First-principles data

## bare ruthenium (0001) substrate, band of the symmetric Ti-Cl stretch of Cl bonded to Ru and Ti (mixed with the Ru-Cl stretch of Cl bonded to Ru and Ti; one mode per cell) at the reacting site before the step TiCl3* → TiCl2* + Cl* (earlier: TiCl4 dissociates at its bond to Cl), simulation cell of 1.0 nm²
rev-vdW-DF2 results
remark: not checked against measurements
infrared intensity (per cell, field normal to the surface): 9.5 km/mol

## α-cristobalite SiO2(101) slab bearing 4.9 single silanols (≡Si-OH) per square nanometer of surface, band of the O-H stretch of weakly hydrogen-bonded OH bonded to Si (the lower in wavenumber of 2 such; one mode per cell) at the reacting site before the step O-H* + Hf(NEt2)4 → O-Hf(NEt2)3* + HNEt2, simulation cell of 1.6 nm²
r2SCAN+rVV10 results
remark: not checked against measurements
infrared intensity (per cell, field normal to the surface): 18 km/mol

## bare Mo(110), band of the skeletal bend at CH bonded to two C and Ru (the lower in wavenumber of 2 such; 2 modes per cell) at the reacting site after the step RuCp2 → Ru(C5H5)* + C5H5*, 1.1 nm² cell
DFT-PBEsol results
remark: not checked against measurements; the product may have lower forms
infrared intensity (per cell, field normal to the surface): 0.0 km/mol

## otherwise H-covered Ge(110), band of the Ge-H stretch of GeH bonded to three Ge (2 modes per cell) beside the reacting site before the step H2S(g) → SH* + H* (at two bonded surface atoms (bare Ge and bare Ge)), 1.4 nm² cell
r2SCAN+rVV10 results
remark: not checked against measurements
infrared intensity (per cell, field normal to the surface): 36 km/mol

## hydroxylated monoclinic HfO2(-111) with terminal and bridging OH densities of 2.3 and 2.3 nm⁻² respectively, band of the O-H stretch of OH bonded to two Hf (one mode per cell) at the reacting site before the step O-MoF5* + H2O → O-MoF4(OH)* + HF (earlier: MoF6 binds at O-H and loses F as HF), simulation cell of 1.3 nm²
rev-vdW-DF2 results
remark: not checked against measurements; other bonds also changed, which the equation doesn't show
infrared intensity (per cell, field normal to the surface): 35 km/mol

## (0001) surface of β-Si3N4 bearing 6.0 NH2 and 6.0 NH per square nanometer, band of the symmetric N-H stretch of weakly hydrogen-bonded NH2 bonded to Hf and Si (the higher in wavenumber of 2 such; one mode per cell) at the reacting site before the step N-HfCl(NH2)2* + NH3 → N-Hf(NH2)3* + HCl (earlier: HfCl4 binds at N-H and loses Cl as HCl, then NH3 replaces the grafted group's Cl with NH2, releasing HCl (twice)), simulation cell of 1.5 nm²
DFT-PBEsol results
remark: not checked against measurements
infrared intensity (per cell, field normal to the surface): 0.7 km/mol

## La2O3(0001) (hexagonal, hydroxylated, 10.0 OH/nm²), band of the Hf-O stretch of OH bonded to Hf and La (one mode per cell) at the reacting site after the step O-H* + O-HfCl3* → (O)2HfCl2* + HCl (earlier: HfCl4 binds at O-H and loses Cl as HCl), simulation cell of 1.2 nm²
r2SCAN+rVV10 results
remark: not checked against measurements; one of several forms of this termination; the product may have lower forms
infrared intensity (per cell, field normal to the surface): 8.3 km/mol

## Si(110) surface with all other sites capped by H, band of the umbrella of CH3 bonded to Si (one mode per cell) at the reacting site before the step SiH2CH3* → SiH* + CH4(g) (at two bonded surface atoms (Si-SiH2CH3 and Si-H)), simulation cell of 1.3 nm²
r2SCAN+rVV10 results
remark: not checked against measurements
infrared intensity (per cell, field normal to the surface): 3.6 km/mol